When Mg2HfGeO6 (space group R3) (ordered R3 structure with 23% unlike-atom pairs) is calculated with r²SCAN, the theoretical bandgap is 4.3 eV.
We ran GLLB-SC on GeBi4S7 (space group Cm) and found that its theoretical bandgap is 1.6 eV.
When ZrTiPd2Si2 (space group P-4m2) (ordered P-4m2 structure with 33% unlike-atom pairs) is calculated with HSE, the theoretical bandgap is 0.0 eV.
We ran M05-2X on MgZnS2 (space group Pmc21) (-3.6% uniaxial strain along [010]) and found that its theoretical bandgap is 6.0 eV.
We ran MS1 on Sc5AuAg4 (space group P4/mmm) and found that its theoretical bandgap is 0.0 eV.
We ran DD-RSH-CAM on Cs2SiCl5Br (space group I4mm) and found that its theoretical bandgap is 5.9 eV.
When Bi2Ge3O9 (space group P63/m) is calculated with HSE, the theoretical bandgap is 4.5 eV.
We ran HLE17 on GeSnSeTe (space group P63mc) and found that its theoretical bandgap is 1.1 eV.
When CaPb2Te3 (space group P-3m1) is calculated with GGA-PBEsol, the theoretical bandgap is 1.0 eV.
We ran B3LYP on K2LiP (space group Cmcm) and found that its theoretical bandgap is 2.1 eV.
When 36H-SiC (space group P3m1) ((0001)-plane biaxial strain: -2.25%, cell clamped out of plane) is calculated with DD-PBE0, the theoretical bandgap is 2.6 eV. Measurements on unstrained SiC (α, P63mc) find a band gap of 2.99 eV (300 K).
When NaCuS (space group P63/mmc) is calculated with r2SCAN+D4, the theoretical bandgap is 0.8 eV.